* La3Ru (Pnma), Fe substituting for Ru, 1 in 8: PET-OMat-S (machine-learned potential) energy of substitution 1.09 eV
* ordered Si1.5Ge0.5C (P1), In atom occupying a Si lattice site (site 1 of 6), site fraction 1/12: r2SCAN meta-GGA (remark: doubtful: two programs disagree under PBEsol) energy of substitution 1.92 eV
* CuC4N2H4Cl2 (C2/m), freestanding sheet, 3-layer: HSE06+D3 theoretical bandgap 2.93 eV
* Mn5Si (P-62m), neutral antisite Si on the Mn sublattice (next to 10 Mn and 2 Si), supercell of 36 atoms, under manganese-rich conditions: DFT-LDA (remark: doubtful: it includes the strain energy of another functional's geometry) formation enthalpy 0.23 eV
* NbMoCu2Al8 (P312), neutral vacancy on the Cu sublattice (next to 9 Al and 3 Mo), cell size N_atoms = 36: r2SCAN meta-GGA N(E) within ~0.4 eV of EF 0.526 states/eV per atom
* Sc3InGa4O12 (C2/m): DFT (PBEsol) transverse elastic wave velocity in the polycrystal 3.848 km s⁻¹, Debye temperature derived from elastic moduli 574.9 K
* EuLaI4 (C2/c), S atom occupying an I lattice site (site 2 of 2), site fraction 1/16: DFT (PBEsol) energy of substitution -1.03 eV
* Al7As6Sb (R3m), neutral vacancy on the Al sublattice (site 2 of 7), supercell size: 42 atoms, reference: pure elements: MACE-MPA-0 (machine-learned potential) formation enthalpy 2.31 eV
* Nb3Au2 (I4/mmm), Ga atom occupying an Au lattice site, site fraction 1/10: HSE06 hybrid DFT N(E) within ~0.4 eV of EF 0.456 states/eV per atom
* Y2RhNi3Ga4 (C222), Co atom occupying a Ni lattice site (4-fold site), site fraction 1/9: HSE06 hybrid DFT energy of substitution 0.90 eV
* ZrTi2H4 (Fd-3m), Sn atom occupying a Ti lattice site, site fraction 1/16: DFT (PBEsol) energy of substitution -0.78 eV
* α-V2O5 (Pmmn): SOGGA (remark: doubtful: it includes the strain energy of another functional's geometry) formation energy -2.28 eV per atom [lab value: formation enthalpy -373 kcal/mol (298 K)]